Calculated properties

- YNb2Ru3 (space group P4/mmm): PET-OMat-S (machine-learned potential) volume 17.5 Å³/atom
- Ca2Ga2O5 (space group Fmmm): hybrid DFT (HSE06) highest zone-centre vibration of the computed cell 745.7 cm⁻¹